ωB97X-D3(BJ) gives gaseous MnF⁺ (sextet, cation of: manganese monofluoride) a Mn-F distance of 1.738 Å.